* a-SiO2 (4.1 Si-CH3/nm²), O atom (in C2H4O2; bonded to C, and to Si of the surface) of reacted acetic acid (turned into C3H7O2 (with CH3 from the slab, on Si)), adsorption density 0.69 nm⁻²: r2SCAN ΔSCF on r2SCAN+rVV10 geometries (remark: not checked against measurements; one small patch, and a learned potential made the glass; other products may be lower) O 1s binding energy shift relative to O bonded to C in gas-phase AcOH -1.45 eV, O 1s binding-energy shift excluding final-state relaxation, relative to O bound to C in gaseous AcOH -0.09 eV, O 1s final-state shift (screening part only) vs. C-bonded O in AcOH(g) -1.36 eV